First-principles data

compound & space group & case & theory & remark & substitutional energy [eV] \\
\hline
ordered Ga$_{0.5}$Al$_{0.5}$N & Cm & point defect Ge$_{Ga}$ (site 1 of 3), 1 in 9 & r2SCAN+SOC & doubtful: it includes the strain energy of another functional's geometry & 3.2 \\
InSb & - & point defect Cd$_{In}$, 1 in 16 & r²SCAN & - & 0.5 \\
Ge$_7$Si$_5$ & P3m1 & point defect P$_{Si}$ (site 4 of 5), 1 in 15 & PBE & - & 0.3 \\
Hf$_2$ZrSe$_6$ & P$\bar{3}$m1 & point defect Ta$_{Zr}$, 1 in 4 & MACE-MPA-0+D3(BJ) (machine-learned potential) & - & 1.6 \\
InGaO$_3$ & Cm & point defect Si$_{In}$ (6-fold site), 1 in 6 & PBEsol & - & -2.2 \\
D024 HfPt$_3$ & P6$_3$/mmc & point defect Nb$_{Hf}$ (site 1 of 2), 1 in 8 & optB88-vdW & doubtful: it includes the strain energy of another functional's geometry & 2.2 \\
ordered W$_{0.5}$Mo$_{0.5}$Se$_2$ & P$\bar{6}$m2 & point defect Cl$_{Se}$ (next to 3 Mo), under -1.6% of biaxial strain in the (0001) plane, 1 in 16 & PBE+D3(BJ) & - & 0.7 \\
Zr$_3$VN$_4$ & P4/mmm & point defect Mo$_{V}$, 1 in 4 & PBE & - & 1.5 \\
GeSb2SeTe3 & R3m & P substituting for Se, under -1.5% of biaxial strain in the (0001) plane (on the ordered crystal's own axes), 1 in 4 & MACE-MPA-0 (machine-learned potential) & doubtful: it includes the strain energy of another functional's geometry & 1.0 \\
ordered Si$_{0.5}$Ge$_{0.5}$ & P$\bar{6}$m2 & point defect Fe$_{Si}$, 1 in 18 & r²SCAN & doubtful: it includes the strain energy of another functional's geometry & 2.2 \\
Ta$_6$C$_2$N & P312 & point defect Se$_{C}$ (site 1 of 2), 1 in 6 & r²SCAN & - & 4.4 \\
PtPd$_2$ & P$\bar{3}$m1 & point defect Co$_{Pd}$ (next to 12 Pd), 1 in 16 & r2SCAN+rVV10 & doubtful: it includes the strain energy of another functional's geometry & -0.3 \\
15R-SiC & - & point defect N$_{C}$ (site 4 of 5), 1 in 20 & PBE+D3(BJ) & doubtful: it includes the strain energy of another functional's geometry & -0.2 \\
BiSbTe$_2$ & P3m1 & point defect Se$_{Sb}$ (site 1 of 3), 1 in 9 & r2SCAN+D3(BJ) & doubtful: it includes the strain energy of another functional's geometry & 0.0 \\
Al & I4/mmm & point defect Ag$_{Al}$, 1 in 36 & LDA & doubtful: it includes the strain energy of another functional's geometry & 0.0 \\
Ti2Ru2IrRhAl2 & I4mm & Ni substituting for Ir, 1 in 4 & BLYP & doubtful: it includes the strain energy of another functional's geometry & 1.2 \\
BaThBr$_6$ & Pmma & point defect La$_{Th}$, 1 in 4 & MACE-MPA-0 (machine-learned potential) & doubtful: it includes the strain energy of another functional's geometry & 0.0 \\
HfZrSi2O8 & I-4m2 & Ge substituting for Si (site 1 of 2), 1 in 6 & MACE-MPA-0 (machine-learned potential) & - & 3.8 \\
wurtzite LiBr & P63mc & Cu substituting for Li, 1 in 18 & r²SCAN & - & 2.9 \\
NaTlO$_2$ & R$\bar{3}$m & point defect In$_{Tl}$, 1 in 7 & MACE-MPA-0 (machine-learned potential) & - & -2.3 \\
SnReS$_4$ & P$\bar{6}$m2 & point defect Se$_{S}$ (next to 3 Re), 1 in 16 & SevenNet-0 (machine-learned potential) & doubtful: it includes the strain energy of another functional's geometry & -0.2 \\
α-LiAlO2 & R-3m & Pb substituting for Al, under +1% of biaxial strain in the (0001) plane ({111} on the underlying cubic axes), 1 in 13 & PBEsol & - & 9.2 \\
ReMoS$_2$Te$_2$ & P3m1 & point defect Sb$_{Te}$ (next to 3 Re), 1 in 8 & PET-OMAD-S (machine-learned potential) & doubtful: it includes the strain energy of another functional's geometry & -0.4 \\
LaB$_6$ & Pm$\bar{3}$m & point defect Zr$_{La}$, 1 in 4 & PBE & doubtful: it includes the strain energy of another functional's geometry & 2.9 \\